Calculated properties

formula & case & theory & remark & quadrupole coupling C_Q of ¹⁷O [MHz] & field-gradient asymmetry η \\
\hline
InGaZnO$_4$ (amorphous) & O atom (neighbours Ga at 1.86 Å (which has 4 O), Zn at 1.98 Å (4 O), Zn at 2.24 Å (4 O), In at 2.25 Å (5 O); 2.43 Å from the defect) at an O vacancy (charge +2; the missing O was bonded to 2 In, 1 Ga and 1 Zn; nearest metals Ga at 2.1 Å, In at 2.4 Å, Zn at 2.6 Å, In at 2.8 Å and Zn at 3.2 Å) & r²SCAN & such values missed their lab check; a learned potential made the glass; includes a lasting rearrangement of the glass & 2.59 & 0.67 \\